First-principles data

1. gaseous PdBr⁺, triplet, cation of: palladium monobromide: ωB97X-D3(BJ) Pd Hirshfeld charge 0.79 e, Br Hirshfeld charge 0.21 e, Pd Hirshfeld spin population 1.06, Br Hirshfeld spin population 0.94
2. gaseous PdF4⁺, doublet, in loosely held pieces, cation of: palladium tetrafluoride: ωB97X-D3(BJ) (remark: a ground state's spin is unsure) Pd Hirshfeld charge 1.16 e, lowest Hirshfeld partial charge on any F atom -0.16 e, maximum F partial atomic charge (Hirshfeld) 0.10 e, Pd Hirshfeld spin population 0.70, least positive Hirshfeld spin population of any fluorine atom 0.00, most positive spin population of an individual fluorine atom from Hirshfeld analysis 0.15
3. gaseous Pd(CO)⁻, doublet, anion of: carbonylpalladium: ωB97X-D3(BJ) Pd Hirshfeld charge -0.30 e, total Hirshfeld charge of the carbon monoxide ligand -0.70 e, Pd Hirshfeld spin population 0.67, Hirshfeld spin population of the CO ligand 0.33
4. gaseous Pd(PF3)2⁺, doublet, cation of: bis(trifluorophosphine)palladium: ωB97X-D3(BJ) Pd Hirshfeld charge 0.54 e, Hirshfeld charge on each trifluorophosphine ligand 0.23 e, Pd Hirshfeld spin population 0.87, Hirshfeld spin population on each trifluorophosphine ligand 0.06